Computed values

formula & space group & method & remark & E$_{form}$ [eV per atom] \\
\hline
CsScTe$_{2}$ & Ama2, No. 40 & DFT (LDA) & doubtful: it includes the strain energy of another functional's geometry & -1.10 \\
Cu2CoCa & R3m & DFT-r2SCAN & - & 0.11 \\
MgIr4Zn2Ga & P4/mmm & MACE-MPA-0 (machine-learned potential) & - & -0.29 \\
CaGa$_{2}$As$_{2}$ & R$\bar{3}$m, No. 166 & DFT-PBEsol & - & -0.63 \\
Mg$_{4}$CdZnO$_{6}$ & P$\bar{3}$m1, No. 164 & DFT-PBEsol & - & -2.27 \\
Pt$_{2}$NiAl & P4/mmm, No. 123 & r2SCAN+rVV10 & - & -0.68 \\
Cs$_{3}$Au$_{2}$Cl & Immm, No. 71 & MACE-MPA-0+D3(BJ) (machine-learned potential) & - & -0.84 \\
La$_{4}$Pt$_{2}$SiGe$_{5}$ & Fmm2, No. 42 & DFT-r2SCAN & - & -1.03 \\
rubidium hexafluorotitanate(IV) & Fm$\bar{3}$m, No. 225 & DFT-PBEsol & - & -3.28 \\
Li$_{2}$AlF$_{5}$ & P4/mmm, No. 123 & DFT-r2SCAN & - & -3.27 \\
In$_{8}$NP$_{7}$ & P$\bar{4}$m2, No. 115 & optB88-vdW & doubtful: it includes the strain energy of another functional's geometry & -0.16 \\
SnHg3STe3 & Pmm2 & DFT-r2SCAN & - & -0.13 \\